formula & case & theory & remark & reaction energy (from the separated reactants to the adsorbed products, with the surface annealed) [eV] \\
\hline
clean molybdenum (110) surface & reaction SiMe3Cl → C3H8ClSi* + H* (by C-H scission; SiMe3Cl = chlorotrimethylsilane), cell footprint 1.12 nm² & optB88-vdW//r2SCAN+rVV10 & not checked against measurements & -1.44 \\